Calculations on the (112̄0) surface plane of RhCu₃Al₆ in P3m1, No. 156 (t_film = 6.2 Å) with r2SCAN+D3(BJ) yield a WF of 4.66 eV.
Calculations on the (110) surface plane of ScAg₈Zn₂ in C2/m, No. 12 (t_film = 7.9 Å) with optPBE-vdW yield a WF of 4.52 eV.
Calculations on an atomically thin sheet of RhSbS₃ in P2₁/m, No. 11 (layer count 3) with LDA yield a WF of 5.04 eV.
With TM, we obtain for the (110) surface plane of Pd₈Si₂S in C2/m, No. 12 (t_film = 7.6 Å) (remark: doubtful: the cells may differ in a second way, such as a distortion that only some of them made, so their differences needn't come from the stated change) a WF of 4.87 eV.
Calculations on the (100) surface of LaScTiIr2 in I-4m2 (4.3 Å film) with r2SCAN+D3(BJ)-ATM yield a WF of 3.03 eV.
Calculations on the (112̄0) surface plane of Ti₄AuGaC₂ in P6̄m2, No. 187 (t_film = 4.6 Å) with HSE yield a WF of 3.61 eV.
Calculations on the (101) surface plane of Ti₃Pd₂ in P4/mmm, No. 123 (t_film = 5.6 Å) with GGA-PBEsol yield a WF of 4.08 eV.
With GGA-PBEsol, we obtain for the (100) surface plane of BaSn₂Ge₂ in I4/mmm, No. 139 (t_film = 7.4 Å) a WF of 3.58 eV.
With GGA-PBEsol, we obtain for the (100) surface plane of Ca₅Ag in C2/m, No. 12 (t_film = 12.1 Å) a WF of 2.93 eV.
With r2SCAN+rVV10, we obtain for the (110) surface of V2NiCu in P4/mmm (5.3 Å film) a WF of 4.33 eV.
Calculations on the (001) surface plane of Na₂Li₂IrO₄ in C2/m, No. 12 (t_film = 12.0 Å) with HSE (remark: doubtful: a missing or small moment may come from starting with too little spin, or none) yield a WF of 3.28 eV.
With r²SCAN, we obtain for a (010) film of CaMg2Cu2 (about 9 Å thick (on the ordered crystal's own axes), with Cd for the outermost Mg) a WF of 3.38 eV.
With EV93, we obtain for the (110) surface plane of Ti₃Se₄ in C2/m, No. 12 (t_film = 16.6 Å) a WF of 4.08 eV.
With HSE, we obtain for the (001) surface plane of Cu₈Sn in I4/mmm, No. 139 (t_film = 5.6 Å) (remark: doubtful) a WF of 4.25 eV.
Calculations on the (010) surface plane of CaRhBi in Pnma, No. 62 (t_film = 9.3 Å) with GGA-PBEsol yield a WF of 3.64 eV.
Calculations on the (110) surface plane of In₃Te in P4/mmm, No. 123 (t_film = 5.6 Å) with HSE03 yield a WF of 4.05 eV.
With HSE, we obtain for the (010) surface plane of Y₆AuSe₅ in C2/m, No. 12 (t_film = 18.2 Å) a WF of 2.72 eV.
With r²SCAN, we obtain for the (11-20) surface of In2AuCoSb2 in R-3m (4.4 Å film) a WF of 4.39 eV.
Calculations on the (110) surface plane of NbMnRuIr in F4̄3m, No. 216 (t_film = 6.5 Å) with TM yield a WF of 4.67 eV.
Calculations on a (101̄0)-oriented slab of Y₆GaAs₂ (thickness t ≈ 14 Å (ordered-cell indices), Lu substitution at the outermost Y sites) with HSE12s yield a WF of 2.96 eV.
With GGA-PBEsol, we obtain for the (110) surface of Y2SiS in I41/amd (9.9 Å film) a WF of 3.74 eV.
Calculations on the (110) surface plane of IrRhGe₄ in I4₁/amd, No. 141 (t_film = 4.2 Å) with LDA yield a WF of 4.76 eV.
With r²SCAN, we obtain for the (100) surface plane of ordered RuGe₀.₅Si₀.₅ in P2₁, No. 4 (t_film = 9.5 Å) a WF of 4.62 eV.
Calculations on a (010)-oriented slab of Pd₆Cu₅Ge (thickness t ≈ 13 Å (ordered-cell indices), Pt substitution at the outermost Cu sites) with HSE yield a WF of 5.56 eV.